When the gas-phase reaction Rh(Me-amd)3 → Rh(Me-amd)2 + Me-amd (Me-amd: N,N'-dimethylacetamidinato) is calculated with PBE0-D3(BJ), the length of the Rh-N bond to the dissociating ligand before dissociation is 2.051 angstrom, the cumulative Wiberg-Mayer bond order of the leaving ligand to the remaining fragment is 0.88, the Σq_Bader over the atoms of the leaving ligand, reactant state is -0.41 e and the De to unrelaxed fragments is 434 kJ mol⁻¹.